Relaxed structures from a DFT study of interstitial O near the interface of orthorhombic Hf0.5Zr0.5O2(100) on amorphous Al2O3

They can include metastable forms and reference structures, such as a clean host or a free molecule. Learned potentials proposed many of the starting structures, and made any amorphous part.

A periodic cell (Al54Hf25O182Zr25), relaxed in r2SCAN:
286
Lattice="11.3069 0 0 0.0483 11.343 0 0 0 24.4208" pbc="T T T"
O 7.109 3.958 0.03
O 6.195 1.593 0.076
O 8.616 6.12 0.148
O 3.613 8.183 0.107
O 7.514 8.699 0.116
O 4.487 10.773 0.093
O 1.38 3.41 0.152
O 4.691 4.479 0.215
O 10.077 10.083 0.377
O 8.996 2.175 0.504
O 11.124 6.451 0.508
O 1.817 10.986 0.518
Zr 6.422 11.096 0.94
Zr 4.135 6.385 1.05
Zr 1.906 1.653 1.13
Zr 8.865 4.248 1.14
Zr 11.095 8.322 1.226
Hf 5.538 3.037 1.449
Hf 1.069 5.065 1.41
Hf 9.873 0.612 1.545
Hf 7.544 7.208 1.498
Hf 3.249 9.729 1.459
O 3.785 1.812 1.792
O 8.167 10.941 1.966
O 10.65 4.032 2.068
O 1.546 8.589 2.058
O 5.931 6.147 2.215
O 9.438 7.913 2.41
O 0.412 1.124 2.49
O 2.792 5.626 2.517
O 5.089 10.202 2.467
O 7.309 3.398 2.551
O 6.064 1.205 2.69
O 3.863 7.987 2.724
O 1.631 3.379 2.767
O 8.371 5.661 2.785
O 10.575 10.258 2.853
O 0.372 6.393 3.092
O 7.091 8.525 3.107
O 2.642 10.922 3.124
O 9.391 1.746 3.221
O 4.874 3.922 3.212
Zr 4.35 0.628 3.718
Zr 8.803 9.649 3.704
Zr 11.149 2.872 3.777
Zr 2.106 7.425 3.787
Zr 6.593 5.114 3.858
Hf 7.554 1.827 4.072
Hf 3.069 4.069 4.1
Hf 9.882 6.356 4.068
Hf 5.322 8.641 4.085
Hf 0.8 10.882 4.099
O 3.167 2.002 4.618
O 0.922 8.846 4.638
O 7.708 11.097 4.627
O 10.002 4.318 4.659
O 5.431 6.599 4.68
O 0.137 1.258 5.134
O 2.406 5.806 5.115
O 9.207 8.08 5.084
O 4.68 10.376 5.123
O 6.934 3.515 5.184
O 5.793 1.287 5.361
O 1.306 3.528 5.393
O 8.095 5.814 5.37
O 3.544 8.114 5.371
O 10.342 10.356 5.43
O 8.818 1.988 5.841
O 4.33 4.263 5.836
O 11.121 6.549 5.807
O 6.611 8.83 5.814
O 2.08 11.063 5.834
Zr 1.946 1.764 6.404
Zr 8.753 4.061 6.41
Zr 4.22 6.344 6.396
Zr 10.976 8.625 6.413
Zr 6.505 10.89 6.396
Hf 5.485 2.851 6.739
Hf 0.961 5.118 6.703
Hf 7.761 7.396 6.698
Hf 3.27 9.69 6.736
Hf 9.956 0.576 6.75
O 6.083 6.205 7.217
O 3.785 1.669 7.296
O 10.589 3.953 7.3
O 1.533 8.579 7.266
O 8.285 10.771 7.349
O 0.446 1.085 7.742
O 2.725 5.641 7.701
O 7.255 3.399 7.769
O 9.496 7.931 7.76
O 5.057 10.183 7.81
O 6.149 1.143 8.037
O 1.619 3.357 8.046
O 8.46 5.639 7.976
O 3.917 7.941 7.979
O 10.61 10.193 8.044
O 0.365 6.249 8.422
O 9.4 1.769 8.488
O 4.894 3.921 8.488
O 7.125 8.409 8.484
O 2.688 10.778 8.503
Zr 6.619 5.145 8.995
Zr 2.077 7.379 8.957
Zr 4.404 0.541 9.057
Zr 11.12 2.835 9.065
Zr 8.758 9.676 9.188
Hf 9.899 6.362 9.324
Hf 0.807 10.796 9.273
Hf 7.604 1.893 9.409
Hf 3.099 3.958 9.365
Hf 5.358 8.482 9.407
O 5.255 6.424 9.747
O 0.828 8.802 9.828
O 3.191 1.928 9.941
O 10.072 4.355 10.005
O 7.737 11.268 9.978
O 2.397 5.675 10.236
O 0.199 1.15 10.326
O 6.995 3.609 10.377
O 9.455 8.074 10.396
O 8.062 5.937 10.541
O 4.825 10.261 10.547
O 3.186 8.074 10.566
O 5.725 1.356 10.716
O 1.301 3.427 10.724
O 10.272 10.434 10.673
O 7.217 9.044 10.948
O 8.903 2.058 11.174
O 4.337 4.242 11.23
O 11.15 6.583 11.201
O 2.148 10.841 11.203
Zr 1.903 1.478 11.549
O 5.174 7.988 11.531
Zr 3.936 6.29 11.559
Zr 11.166 8.778 11.64
Zr 8.619 4.184 11.654
Zr 6.584 10.906 11.703
Hf 0.785 5.008 11.887
Hf 8.12 7.495 11.95
Hf 3.48 9.455 12.149
Hf 10.033 0.636 12.176
Hf 5.338 2.761 12.214
O 5.982 7.039 12.262
O 10.428 4.142 12.692
O 2.301 5.951 12.743
O 3.43 1.992 12.771
O 1.556 8.539 12.83
O 8.481 10.765 12.778
O 0.407 1.667 12.946
O 7.1 3.424 12.979
O 8.291 5.762 13.083
O 9.77 8.127 13.148
O 11.182 10.393 13.11
O 6.123 0.955 13.212
O 5.29 9.816 13.336
O 3.845 7.663 13.511
O 7.465 8.287 13.829
O 9.433 1.993 13.934
O 1.363 3.897 13.919
O 2.926 10.451 13.888
Al 10.967 2.991 13.967
Al 5.683 7.916 13.964
O 4.418 3.854 14.11
Al 2.11 7.174 14.094
Al 8.707 9.571 14.119
Al 2.901 2.943 14.179
Al 1.249 9.953 14.199
Al 7.922 2.757 14.371
O 0.328 6.399 14.527
Al 7.709 5.798 14.749
O 5.952 6.142 14.685
Al 6.406 0.35 14.84
Al 10.229 7.414 14.789
Al 4.255 9.995 15.039
Al 4.494 5.239 15.159
O 1.588 8.466 15.316
O 7.782 10.576 15.303
O 8.093 4.188 15.415
Al 0.971 4.97 15.425
O 2.763 5.835 15.366
O 10.053 9.113 15.427
O 6.998 1.84 15.502
O 2.381 2.161 15.568
O 10.81 3.885 15.607
O 5.303 8.553 15.564
O 0.813 11.023 15.64
O 8.947 6.647 15.741
O 5.035 0.031 15.841
Al 1.686 0.955 16.514
O 3.261 9.968 16.543
Al 11.051 10.021 16.603
Al 9.368 4.019 16.661
O 4.488 4.944 16.916
Al 2.23 8.675 16.97
Al 8.232 10.333 16.992
Al 6.144 8.181 17.061
Al 7.323 2.003 17.198
O 1.188 5.235 17.238
O 9.074 2.358 17.269
O 6.676 6.477 17.399
O 7.882 8.659 17.374
Al 2.947 5.682 17.459
O 9.837 10.947 17.458
Al 4.356 11.039 17.516
O 0.487 1.435 17.746
Al 8.578 6.909 17.686
O 7.316 0.321 17.78
O 3.104 7.404 17.773
O 0.736 9.209 17.83
O 2.801 0.67 17.867
O 6.443 3.233 17.925
Al 5.962 4.882 17.898
O 8.983 5.101 17.995
O 5.36 9.46 17.959
Al 10.129 1.253 18.182
O 10.353 7.168 18.253
Al 0.236 5.865 18.604
O 5.066 0.329 19.026
Al 1.648 1.109 19.182
O 3.125 5.361 19.285
Al 0.054 8.357 19.312
Al 6.894 0.123 19.49
O 1.227 7.016 19.496
Al 4.994 9.249 19.636
O 1.664 2.863 19.748
O 5.866 4.974 19.661
O 7.986 6.834 19.715
O 10.177 2.115 19.765
O 10.849 4.745 19.775
Al 3.066 7.256 19.759
O 3.217 9.223 19.843
O 4.998 7.504 19.861
Al 9.039 5.151 19.959
O 0.527 11.211 19.981
O 8.739 0.172 20.078
O 9.833 8.92 20.135
Al 3.043 3.902 20.236
O 4.441 2.86 20.314
O 8.118 3.712 20.313
Al 6.312 6.486 20.345
O 6.792 1.652 20.38
Al 0.067 3.206 20.41
Al 6.266 3.401 20.443
O 6.413 10.033 20.373
O 2.761 0.568 20.521
Al 4.442 1.108 20.462
Al 8.584 1.98 20.645
Al 10.241 10.614 20.664
Al 2.052 10.263 20.753
O 0.827 8.957 20.976
Al 8.91 7.716 21.146
O 9.315 6.005 21.565
O 3.043 7.18 21.8
O 2.504 4.306 21.93
O 5.002 0.319 21.98
O 7.743 8.721 22.045
O 0.199 2.757 22.116
O 6.42 6.273 22.078
Al 6.321 10.317 22.119
O 6.203 3.544 22.262
O 8.72 2.076 22.413
O 0.464 6.362 22.434
Al 0.274 8.121 22.409
O 2.782 10.11 22.42
O 10.3 10.58 22.415
Al 2.125 5.912 22.64
O 5.294 8.908 22.556
Al 3.59 8.563 22.802
Al 1.78 2.986 22.905
O 9.869 7.999 22.899
Al 3.638 0.15 23.117
Al 6.588 7.794 23.116
Al 10.056 6.005 23.291
O 2.727 1.612 23.385
Al 7.246 2.503 23.357
Al 10.174 2.467 23.427
Al 6.044 4.992 23.4
Al 8.849 9.594 23.408
O 7.439 10.885 23.39
O 10.035 4.227 23.77
O 0.819 8.94 23.832
Al 0.254 10.683 23.819
O 11.151 1.1 24.231
O 5.912 6.691 24.33
O 2.413 5.84 24.369

A periodic cell (Al54Hf25O182Zr25, charge +1, net moment 1 μB), relaxed in r2SCAN:
286
Lattice="11.3069 0 0 0.0483 11.343 0 0 0 24.4208" pbc="T T T"
O 7.114 3.959 0.02
O 6.205 1.592 0.079
O 8.617 6.132 0.149
O 3.619 8.185 0.102
O 7.501 8.718 0.12
O 4.496 10.773 0.088
O 1.392 3.413 0.164
O 4.695 4.482 0.213
O 10.077 10.09 0.372
O 9.008 2.184 0.503
O 11.129 6.461 0.508
O 1.823 10.989 0.514
Zr 6.433 11.089 0.927
Zr 4.141 6.387 1.041
Zr 1.916 1.651 1.13
Zr 8.864 4.256 1.133
Zr 11.1 8.331 1.223
Hf 5.542 3.039 1.445
Hf 1.072 5.074 1.405
Hf 9.879 0.621 1.535
Hf 7.544 7.22 1.494
Hf 3.257 9.732 1.451
O 3.793 1.816 1.798
O 8.174 10.951 1.968
O 10.651 4.047 2.067
O 1.554 8.598 2.055
O 5.928 6.169 2.219
O 9.439 7.922 2.409
O 0.416 1.135 2.485
O 7.311 3.407 2.541
O 2.794 5.639 2.515
O 5.096 10.208 2.465
O 6.07 1.212 2.696
O 3.872 7.996 2.722
O 1.635 3.393 2.774
O 8.369 5.671 2.786
O 10.588 10.259 2.842
O 0.372 6.41 3.094
O 7.099 8.534 3.113
O 2.651 10.938 3.116
O 9.398 1.756 3.216
O 4.876 3.937 3.209
Zr 4.358 0.637 3.71
Zr 8.81 9.66 3.696
Zr 11.144 2.897 3.768
Zr 6.593 5.125 3.849
Zr 2.118 7.428 3.773
Hf 7.561 1.837 4.06
Hf 3.071 4.084 4.097
Hf 9.876 6.373 4.058
Hf 5.329 8.652 4.078
Hf 0.809 10.896 4.075
O 3.182 2.019 4.621
O 0.943 8.861 4.636
O 7.711 11.106 4.628
O 10.008 4.346 4.658
O 5.439 6.608 4.693
O 0.153 1.272 5.12
O 2.41 5.819 5.116
O 9.213 8.096 5.09
O 4.693 10.387 5.12
O 6.937 3.523 5.16
O 5.806 1.299 5.382
O 1.305 3.546 5.392
O 8.086 5.837 5.383
O 3.554 8.125 5.37
O 10.354 10.372 5.411
O 8.848 2.019 5.823
O 11.12 6.57 5.807
O 6.618 8.839 5.826
O 2.089 11.074 5.829
O 4.347 4.285 5.854
Zr 1.957 1.777 6.384
Zr 8.731 4.082 6.407
Zr 4.234 6.36 6.392
Zr 11.01 8.634 6.378
Zr 6.513 10.895 6.389
Hf 9.997 0.616 6.696
Hf 5.497 2.868 6.739
Hf 0.939 5.139 6.691
Hf 7.765 7.412 6.72
Hf 3.266 9.694 6.723
O 3.784 1.722 7.309
O 10.566 3.978 7.307
O 6.086 6.255 7.263
O 1.542 8.568 7.274
O 8.327 10.832 7.323
O 0.464 1.096 7.732
O 7.244 3.404 7.719
O 2.72 5.627 7.688
O 9.53 7.952 7.774
O 5.051 10.189 7.801
O 1.581 3.366 8.012
O 8.459 5.665 8.009
O 3.898 7.944 7.984
O 10.68 10.196 8.007
O 6.145 1.137 8.062
O 9.415 1.74 8.485
O 0.38 6.274 8.454
O 7.178 8.515 8.501
O 2.704 10.788 8.504
O 4.908 3.965 8.562
Zr 6.628 5.158 9.044
Zr 2.109 7.39 8.985
Zr 4.394 0.577 9.067
Zr 11.101 2.853 9.052
Zr 8.898 9.71 9.053
Hf 3.042 4.008 9.252
Hf 0.84 10.83 9.285
Hf 7.633 1.786 9.409
Hf 9.889 6.387 9.36
Hf 5.362 8.571 9.364
O 5.335 6.553 9.807
O 3.176 1.957 9.907
O 0.933 8.809 9.902
O 10.134 4.378 10.043
O 7.679 11.077 10.012
O 7.225 3.556 10.228
O 2.512 5.744 10.208
O 0.22 1.193 10.308
O 9.312 8.133 10.439
O 4.78 10.329 10.534
O 8.08 5.896 10.574
O 10.329 10.445 10.629
O 1.339 3.497 10.706
O 3.51 8.096 10.654
O 5.759 1.38 10.804
O 6.734 8.783 11.088
O 8.929 1.956 11.175
O 11.123 6.613 11.197
O 2.126 10.909 11.195
O 4.057 4.018 11.317
Zr 1.906 1.559 11.526
O 5.362 4.637 11.641
Zr 4.039 6.318 11.624
Zr 8.629 4.118 11.655
Zr 11.103 8.768 11.653
Zr 6.524 10.869 11.759
Hf 0.747 5.019 11.903
Hf 8.024 7.403 12.011
Hf 3.398 9.553 12.122
Hf 10.044 0.602 12.2
O 5.965 7.09 12.258
Hf 5.335 2.643 12.433
O 10.435 4.085 12.71
O 2.309 5.932 12.706
O 8.452 10.659 12.727
O 1.539 8.541 12.793
O 0.42 1.638 12.934
O 3.393 1.861 12.863
O 7.204 3.26 12.99
O 8.281 5.687 13.109
O 11.139 10.345 13.133
O 9.737 8.072 13.158
O 5.23 9.764 13.213
O 6.079 0.872 13.297
O 3.84 7.66 13.392
O 1.372 3.872 13.904
Al 5.656 7.909 13.889
O 7.445 8.255 13.883
O 2.891 10.435 13.921
O 9.494 1.898 13.986
Al 11.001 2.943 13.994
Al 2.111 7.149 14.051
Al 8.707 9.517 14.123
Al 2.853 2.86 14.232
O 4.408 3.721 14.194
Al 1.217 9.92 14.222
Al 8.011 2.705 14.423
O 0.327 6.362 14.486
O 5.915 6.087 14.655
Al 7.688 5.751 14.777
Al 10.217 7.363 14.785
Al 6.42 0.33 14.932
Al 4.204 9.974 15.063
Al 4.479 5.174 15.17
O 2.772 5.814 15.322
O 1.61 8.422 15.294
O 7.793 10.55 15.299
O 8.121 4.147 15.448
Al 0.982 4.951 15.418
O 10.06 9.062 15.422
O 7.015 1.831 15.528
O 5.253 8.531 15.509
O 2.249 2.164 15.625
O 10.825 3.854 15.621
O 8.938 6.611 15.745
O 0.78 10.986 15.651
O 5.003 0.005 15.848
Al 1.612 0.919 16.561
O 3.226 9.957 16.564
Al 11.019 9.986 16.615
Al 9.398 3.972 16.705
O 4.465 4.902 16.925
Al 6.108 8.152 17.021
Al 2.215 8.641 16.966
Al 8.208 10.296 17
Al 7.33 1.999 17.23
O 1.193 5.246 17.225
O 9.075 2.321 17.339
O 7.848 8.622 17.347
O 6.655 6.443 17.362
Al 2.948 5.668 17.482
O 9.804 10.89 17.465
Al 4.319 11.023 17.534
Al 8.567 6.888 17.677
O 7.274 0.295 17.753
O 0.423 1.366 17.801
O 3.123 7.39 17.762
O 0.729 9.186 17.823
O 2.775 0.666 17.883
Al 5.943 4.862 17.904
O 5.349 9.443 17.933
O 6.424 3.212 17.952
O 8.99 5.087 18.004
O 10.344 7.167 18.249
Al 10.067 1.163 18.312
Al 0.236 5.873 18.595
O 5.049 0.301 19.04
Al 1.622 1.113 19.203
O 3.127 5.362 19.297
Al 0.048 8.352 19.311
Al 6.887 0.128 19.469
O 1.236 7.024 19.478
Al 5.012 9.252 19.624
O 1.674 2.874 19.747
O 5.85 4.97 19.663
O 7.98 6.828 19.704
O 10.204 2.166 19.819
O 10.862 4.774 19.785
Al 3.074 7.262 19.762
O 3.228 9.228 19.841
O 8.823 0.222 19.937
O 5.006 7.508 19.856
Al 9.046 5.157 19.959
O 0.522 11.199 19.996
O 9.824 8.921 20.131
Al 3.059 3.899 20.241
O 4.449 2.844 20.308
O 8.109 3.73 20.315
Al 6.31 6.479 20.343
O 6.827 1.639 20.375
Al 0.095 3.247 20.434
Al 6.267 3.391 20.434
O 6.45 10.031 20.358
O 2.741 0.571 20.538
Al 4.418 1.097 20.465
Al 8.606 2.018 20.646
Al 10.249 10.604 20.662
Al 2.052 10.255 20.754
O 0.822 8.95 20.974
Al 8.904 7.715 21.142
O 9.311 6.011 21.565
O 3.044 7.184 21.793
O 2.526 4.309 21.933
O 5.001 0.309 21.969
O 7.743 8.718 22.047
O 0.223 2.782 22.135
O 6.418 6.27 22.075
Al 6.323 10.314 22.108
O 6.201 3.533 22.256
O 8.729 2.076 22.413
O 0.467 6.358 22.432
Al 0.275 8.116 22.41
O 2.78 10.108 22.421
O 10.276 10.586 22.409
O 5.294 8.908 22.541
Al 2.13 5.914 22.634
Al 3.592 8.564 22.796
Al 1.804 2.995 22.918
O 9.87 8.001 22.901
Al 3.64 0.147 23.114
Al 6.584 7.794 23.112
Al 10.056 6.012 23.289
O 2.745 1.617 23.394
Al 7.25 2.501 23.351
Al 10.187 2.478 23.424
Al 6.046 4.988 23.39
Al 8.849 9.597 23.404
O 7.441 10.891 23.374
O 10.036 4.237 23.769
O 0.817 8.948 23.827
Al 0.251 10.688 23.811
O 11.157 1.101 24.222
O 5.918 6.691 24.328
O 2.416 5.844 24.365

A periodic cell (Al54Hf25O182Zr25, net moment 2 μB), relaxed in r2SCAN:
286
Lattice="11.3069 0 0 0.0483 11.343 0 0 0 24.4208" pbc="T T T"
O 7.115 3.975 0.043
O 6.207 1.6 0.08
O 8.624 6.136 0.148
O 3.624 8.197 0.1
O 7.508 8.723 0.114
O 4.495 10.784 0.086
O 1.397 3.424 0.159
O 4.697 4.492 0.214
O 10.083 10.099 0.371
O 8.976 2.183 0.47
O 11.132 6.466 0.509
O 1.818 10.999 0.517
Zr 6.433 11.1 0.934
Zr 4.146 6.399 1.046
Zr 1.92 1.664 1.133
Zr 8.874 4.266 1.14
Zr 11.106 8.34 1.222
Hf 5.55 3.047 1.449
Hf 1.08 5.081 1.41
Hf 9.88 0.629 1.537
Hf 7.551 7.226 1.495
Hf 3.258 9.742 1.453
O 3.798 1.825 1.789
O 8.181 10.957 1.955
O 10.661 4.037 2.056
O 1.559 8.595 2.052
O 5.94 6.169 2.22
O 9.452 7.926 2.405
O 0.423 1.139 2.486
O 2.808 5.64 2.516
O 5.101 10.213 2.457
O 7.323 3.412 2.554
O 6.078 1.218 2.687
O 3.878 8 2.72
O 1.643 3.397 2.767
O 8.38 5.678 2.783
O 10.591 10.271 2.843
O 0.387 6.399 3.095
O 7.108 8.545 3.099
O 2.657 10.937 3.115
O 9.404 1.765 3.205
O 4.889 3.937 3.207
Zr 4.367 0.64 3.715
Zr 8.823 9.659 3.704
Zr 11.163 2.892 3.774
Zr 2.129 7.428 3.783
Zr 6.605 5.128 3.857
Hf 7.57 1.843 4.066
Hf 3.083 4.084 4.102
Hf 9.893 6.37 4.068
Hf 5.34 8.654 4.08
Hf 0.818 10.895 4.09
O 3.179 2.017 4.606
O 10.011 4.336 4.649
O 0.957 8.856 4.634
O 7.732 11.117 4.612
O 5.456 6.613 4.69
O 0.16 1.275 5.124
O 2.425 5.822 5.123
O 9.23 8.095 5.081
O 4.702 10.386 5.112
O 6.954 3.53 5.189
O 5.814 1.299 5.348
O 1.318 3.55 5.389
O 8.107 5.831 5.375
O 3.571 8.12 5.374
O 10.381 10.366 5.42
O 8.854 2.014 5.825
O 4.361 4.282 5.821
O 11.138 6.559 5.806
O 6.639 8.845 5.794
O 2.101 11.07 5.828
Zr 1.968 1.783 6.396
Zr 8.767 4.083 6.412
Zr 4.247 6.356 6.403
Zr 11.029 8.627 6.402
Zr 6.526 10.899 6.381
Hf 9.997 0.604 6.718
Hf 5.522 2.87 6.734
Hf 0.977 5.14 6.717
Hf 7.781 7.421 6.709
Hf 3.275 9.686 6.737
O 6.102 6.246 7.248
O 3.814 1.698 7.268
O 10.597 3.978 7.297
O 1.562 8.561 7.285
O 8.34 10.797 7.292
O 0.477 1.089 7.734
O 2.753 5.639 7.709
O 7.298 3.395 7.789
O 9.543 7.939 7.755
O 5.071 10.187 7.789
O 6.181 1.142 8.008
O 1.621 3.365 8.017
O 8.469 5.664 7.989
O 3.93 7.938 8.004
O 10.675 10.187 8.027
O 4.926 3.981 8.439
O 7.179 8.495 8.45
O 9.429 1.743 8.481
O 0.402 6.277 8.451
O 2.708 10.785 8.492
Zr 4.418 0.563 9.024
Zr 11.14 2.844 9.05
Zr 6.642 5.155 9.016
Zr 2.159 7.374 9.029
Zr 8.861 9.701 9.079
Hf 3.114 4.016 9.316
Hf 9.909 6.383 9.345
Hf 0.848 10.813 9.296
Hf 7.632 1.856 9.411
Hf 5.401 8.561 9.421
O 5.408 6.524 9.846
O 3.206 1.948 9.883
O 0.964 8.804 9.916
O 7.739 11.182 9.948
O 10.09 4.351 9.994
O 2.468 5.721 10.239
O 0.235 1.18 10.319
O 6.984 3.573 10.415
O 9.33 8.104 10.401
O 4.772 10.322 10.513
O 8.089 5.875 10.553
O 10.328 10.433 10.623
O 5.768 1.345 10.662
O 1.33 3.474 10.693
O 3.559 8.042 10.681
O 4.369 4.183 11.037
O 6.844 8.911 10.99
O 8.925 2.02 11.154
O 11.126 6.588 11.182
O 2.156 10.918 11.194
Zr 1.959 1.563 11.517
Zr 11.082 8.754 11.643
Zr 8.686 4.163 11.666
Zr 4.143 6.188 11.687
Zr 6.553 10.872 11.683
Hf 0.812 5.034 11.887
Hf 7.91 7.422 11.963
Hf 5.465 2.799 12.103
Hf 3.411 9.516 12.114
Hf 10.074 0.626 12.168
O 5.937 6.916 12.343
O 3.49 2.185 12.739
O 10.483 4.087 12.695
O 2.325 5.973 12.704
O 8.465 10.712 12.697
O 1.519 8.549 12.792
O 0.468 1.654 12.909
O 7.212 3.338 12.979
O 8.347 5.714 13.115
O 9.686 8.094 13.105
O 11.134 10.365 13.105
O 6.072 0.94 13.164
O 5.235 9.784 13.199
O 4.795 4.765 13.344
O 3.824 7.725 13.448
O 7.411 8.277 13.834
O 9.525 1.916 13.943
O 1.404 3.916 13.922
Al 5.636 7.907 13.854
O 2.876 10.465 13.896
Al 11.057 2.944 14
Al 2.123 7.174 14.05
Al 8.675 9.538 14.071
Al 1.206 9.919 14.196
Al 2.807 2.802 14.25
Al 8.024 2.695 14.378
O 0.302 6.39 14.463
Al 10.165 7.358 14.715
Al 6.369 0.362 14.801
Al 7.739 5.7 14.766
O 5.972 6.049 14.837
O 4.309 3.387 14.961
Al 4.194 9.965 15.026
Al 4.435 5.146 15.184
O 7.738 10.563 15.237
O 2.742 5.846 15.34
O 1.603 8.433 15.29
O 1.976 1.95 15.415
O 8.167 4.111 15.433
Al 0.973 5.004 15.41
O 10.001 9.043 15.379
O 7.035 1.807 15.467
O 5.258 8.526 15.497
O 10.847 3.869 15.624
O 0.715 10.904 15.649
O 8.931 6.609 15.74
O 4.994 0.016 15.79
O 3.211 9.991 16.542
Al 1.546 0.811 16.556
Al 10.948 9.924 16.598
Al 9.419 3.957 16.707
Al 8.156 10.322 16.935
O 4.444 5.037 16.985
Al 6.106 8.166 17.007
Al 2.19 8.681 16.953
Al 7.314 2.015 17.166
O 1.169 5.28 17.233
O 9.065 2.312 17.336
O 7.838 8.645 17.32
O 6.67 6.471 17.397
O 9.758 10.875 17.431
Al 2.916 5.733 17.495
Al 4.324 11.06 17.488
O 7.247 0.318 17.722
Al 8.565 6.902 17.651
O 2.775 0.716 17.843
O 0.395 1.314 17.809
O 3.079 7.449 17.793
O 0.701 9.202 17.826
O 6.416 3.247 17.865
Al 5.929 4.889 17.903
O 5.337 9.464 17.913
O 9.013 5.096 17.995
Al 10.029 1.134 18.316
O 10.322 7.197 18.252
Al 0.208 5.896 18.597
O 5.036 0.326 19.016
Al 1.619 1.131 19.184
O 3.1 5.402 19.319
Al 11.34 8.372 19.315
Al 6.873 0.151 19.436
O 1.204 7.04 19.497
Al 5.002 9.272 19.604
O 1.672 2.894 19.728
O 5.849 4.971 19.669
O 7.975 6.836 19.714
O 10.201 2.187 19.803
O 10.855 4.794 19.798
Al 3.05 7.292 19.771
O 8.835 0.244 19.898
O 5 7.528 19.853
O 3.224 9.251 19.855
Al 9.039 5.175 19.955
O 0.524 11.219 20.015
O 9.815 8.94 20.143
Al 3.053 3.924 20.236
O 6.826 1.658 20.35
O 4.446 2.866 20.323
O 8.101 3.75 20.311
Al 6.3 6.491 20.339
O 6.444 10.056 20.34
Al 0.092 3.26 20.424
O 2.742 0.591 20.515
Al 4.417 1.114 20.452
Al 6.265 3.409 20.471
Al 8.604 2.042 20.625
Al 10.248 10.622 20.666
Al 2.046 10.281 20.758
O 0.816 8.972 20.979
Al 8.897 7.726 21.142
O 9.306 6.023 21.572
O 3.032 7.207 21.798
O 2.524 4.324 21.934
O 5.001 0.323 21.955
O 7.734 8.731 22.04
O 0.231 2.79 22.126
O 6.402 6.278 22.076
Al 6.326 10.325 22.094
O 6.229 3.532 22.281
O 8.743 2.083 22.39
O 0.464 6.369 22.436
Al 0.273 8.127 22.407
O 2.777 10.134 22.423
O 10.268 10.607 22.412
O 5.292 8.924 22.539
Al 2.129 5.929 22.638
Al 3.588 8.587 22.797
Al 1.807 3.007 22.915
O 9.867 8.016 22.9
Al 3.651 0.165 23.113
Al 6.579 7.806 23.11
Al 10.056 6.019 23.291
O 2.747 1.628 23.388
Al 7.298 2.502 23.392
Al 10.193 2.484 23.41
Al 6.052 4.993 23.4
Al 8.846 9.608 23.405
O 7.441 10.902 23.366
O 10.035 4.24 23.765
O 0.82 8.958 23.822
Al 0.253 10.7 23.814
O 11.155 1.117 24.225
O 5.925 6.703 24.333
O 2.42 5.857 24.367
